| Formula | Space group | Case | Method | Remark | Result |
|---|---|---|---|---|---|
| TaMo10 | C2/m | - | PET-MAD-S 1.6 (machine-learned potential) | - | lowest optical phonon at the zone centre (negative if imaginary) 120.9 cm⁻¹ |
| Ag2Ca | Imma | neutral missing Ag atom, 24-atom supercell | optB88-vdW | - | density of states within about 0.4 eV of the Fermi level 0.429 states/eV per atom |
| Ba2SrNBi | P4/mmm | - | r2SCAN | - | lattice constant a 5.533 Å; lattice constant c 5.283 Å |
| AlGa3P2NAs | Pm | - | PET-OMAD-S (machine-learned potential) | - | volume 18 Å³ per atom |
| Ag2In | P-62m | Cd substituting for In (site 1 of 2), 1 in 9 | r2SCAN | - | lattice constant a 8.122 Å; lattice constant c 2.979 Å; mean distance from the doped site to its 11 nearest neighbours 2.915 Å; change in volume per atom -0.576 % |
| GaFeMnMo | F-43m | - | HISS | doubtful | calculated smallest direct gap 0.886 eV |
| AlZn2Ba | R-3m | - | PBEsol | - | elastic constant C13 21.17 GPa; elastic constant C33 70.89 GPa; elastic constant C44 15.47 GPa; Poisson's ratio (Hill average) 0.289; longitudinal speed of sound in a polycrystal 3.817 km/s; transverse speed of sound in a polycrystal 2.080 km/s |
| VMo | Pmmn | (010) surface, 13.0 Å film | HSE06 | - | work function 4.8 eV |
| GaPdBa | P6_3/mmc | - | HSE06 | - | density of states within about 0.4 eV of the Fermi level 0.674 states/eV per atom |
| W2TaHfSi2 | Fmm2 | - | OFR2 | doubtful: it includes the strain energy of another functional's geometry | energy of formation -0.4 eV per atom |
| Sr3Sb2S4Te2 | R-3m | - | HSEsol | - | calculated widest gap near the Fermi level 1.202 eV; calculated gap between filled and empty levels 1.202 eV |
| Re2SSe2Te | P-1 | ultrathin sheet, number of layers: 2 | HISS | - | calculated smallest direct gap 2.071 eV; hole mass (harmonic mean over directions) 0.736 m_e |
| TaSr3LiO6 | R-3c | neutral missing Li atom, 44-atom supercell | DD-RSH-CAM | - | calculated gap between filled and empty levels 0.000 eV; net spin moment of the cell 1 μB; largest spin moment on one atom 0.186 μB |
| Mg4PtPdGe2 | P-6m2 | (11-20) surface, 6.6 Å film | r2SCAN+SOC | - | density of states within about 0.2 eV of the Fermi level 0.423 states/eV per atom |
| Pt3Co | - | thin film exposing the (111) face, roughly 11 Å in thickness, outermost Co sites occupied by Fe | HSE03 | - | work function 5.3 eV |
| PdRh2MgB | P4/mmm | neutral Rh antisite on the Mg site, 30-atom host supercell, chemical potentials taken from the elemental phases | MACE-MPA-0 (machine-learned potential) | - | defect formation energy 3.0 eV |